DFT results

Fe2Ni3, (100) film, about 7 Å thick ({211} on the underlying cubic axes), with Pt for the outermost Fe | PW91 | net magnetic moment μ 1.0 μB/atom
La2FeAlO6 in R-3, No. 148, (11-20) surface plane, 11.1 Å thick film | DFT-PBE (remark: not the ground state) | net magnetic moment μ 0.5 μB/atom